Calculated properties

PdFeTe2Se2 (P2/m, no. 10) / DFT (PBEsol) / density of states within about 0.2 eV of the Fermi energy 0.698 states/eV per atom / spin polarisation of the electronic states near the Fermi level -47.15 % / largest single-site spin moment (m_max) 0.912 Bohr magnetons
ordered Ga0.5Al0.5 (R-3m, no. 166) / DFT (PBE) / density of states within about 0.2 eV of the Fermi energy 0.411 states/eV per atom / ⟨vF⟩ 13.95 10⁵ m/s
PtCuAl4 (Cmmm, no. 65) / DFT (PBE) / density of states within about 0.2 eV of the Fermi energy 0.333 states/eV per atom
ScN (Fm-3m, no. 225), constrained to the TiN lattice / DFT (PBEsol) / density of states within about 0.2 eV of the Fermi energy 0.044 states/eV per atom
TaWCo6 (P-6m2), +1.5% biaxial strain in the (11-20) plane / AM05 / density of states within about 0.2 eV of the Fermi energy 1.014 states/eV per atom
CaCu5 (P6/mmm, no. 191) / DFT (r2SCAN) / density of states within about 0.2 eV of the Fermi energy 0.403 states/eV per atom
TaMoS2Te2 (P-6m2) / rev-vdW-DF2 / density of states within about 0.2 eV of the Fermi energy 0.724 states/eV per atom
Mn2V2GeSi (P4mm, no. 99) / DFT (PBEsol) (remark: not the ground state) / density of states within about 0.2 eV of the Fermi energy 0.693 states/eV per atom / spin polarisation of the electronic states near the Fermi level -45.35 % / largest single-site spin moment (m_max) 1.715 Bohr magnetons